r2SCAN+rVV10 run on β-phase Si3N4(0001) covered by 6.0 OH and 6.0 NH per nm², reaction O-H* + HfCp2Me2 → O-Hf(C5H5)Me2* + CpH (HfCp2Me2 = bis(cyclopentadienyl)dimethylhafnium), 1.50 nm² cell (remark: not checked against measurements; the slab has a lower form) finished: reaction energy (from the separated reactants to the adsorbed products) = -0.66 eV, reaction energy (from the separated reactants to the separated products) = -0.32 eV, desorption energy of the gaseous product = 0.34 eV
r²SCAN run on amorphous InGaZnO4, O atom (of a hydroxyl; neighbours Zn at 2.00 Å (which has 4 O), In at 2.17 Å (5 O); H at 0.970 Å; 0.97 Å from the defect) at interstitial H (charge +1; as a hydroxyl; nearest metals Zn at 2.4 Å, Ga at 2.5 Å, In at 2.8 Å, In at 2.9 Å and Zn at 2.9 Å) (remark: such values missed their lab check; a learned potential made the glass; includes a lasting rearrangement of the glass) finished: quadrupole coupling C_Q of ¹⁷O = -5.69 MHz, field-gradient asymmetry η = 0.39
r2SCAN + Kubo-Greenwood on PBEsol geometries run on HfN (Fm-3m), randomly distributed substitutional W on Hf sites, 2.9 per 100 lattice sites, or 6% of the Hf sites, atoms at rest, averaged over directions (remark: not checked against measurements) finished: residual resistivity = 23.0 μΩ cm, residual resistivity per defect concentration = 8.0 μΩ cm per % of sites
r²SCAN run on a-InZnO (In:Zn = 1:5), Zn atom (bonded to 4 O; 3.19 Å from the defect) at an O vacancy holding one H (charge +1; as H on metal; the missing O was bonded to 1 In and 3 Zn; nearest metals Zn at 1.9 Å, Zn at 2.0 Å, In at 2.4 Å, Zn at 2.8 Å and Zn at 3.1 Å) (remark: not checked against measurements; a learned potential made the glass; without the cell's charged background, about 0.2 eV higher per unit of positive charge; with the core hole its sign may differ) finished: initial-state Zn 1s binding-energy shift (relative to its element's mean in the defect-free film) = 0.29 eV, initial-state Zn 1s binding-energy shift (relative to the same atom without the defect) = 0.00 eV